Computed values

formula, system, theory, Cr partial atomic charge (IAO) [e], average net charge per F ligand from IAO population analysis [e], ⟨q_IAO(O_oxo)⟩ [e]
aqueous [CrO2F3]⁻, "trigonal bipyramidal, singlet", ωB97M-V/SMD//B3LYP-D4 with no outer waters, 1.59, -0.59, -0.41